DFT results

compound, symmetry, functional, mean interatomic distance between tungsten and its 12 nearest neighbouring atoms [angstrom], mean interatomic distance between molybdenum and its 12 nearest neighbouring atoms [angstrom]
monoclinic ordered Mo0.75W0.25Pt2, #12, DFT (r2SCAN), 2.773, 2.774